First-principles data

Task: estimate the r2SCAN+rVV10 result for a lone Mo atom adsorbed on H-covered Si(100)-2×1 (two H per dimer, one on each Si atom) (remark: this method missed its lab check on barriers; the search for paths was incomplete; the adatom is metastable, as it's lower once it enters or rearranges the surface; it may sink or react before it hops; a saddle lies slightly off the traced path; it lies within the top layers, so is no ordinary adatom; it has partly or wholly broken a bond of the surface; assumes that the spin changes freely along the path).
Answer: adatom migration barrier for hopping in the second most favourable direction 1.196 eV

Q: What does GGA-PBEsol give for a single O atom adsorbed on clean GaN(10-10) (remark: the same calculation in r2SCAN+rVV10 missed its lab check on barriers)?
A: The adatom migration barrier for hopping in the second most favourable direction is 1.641 eV.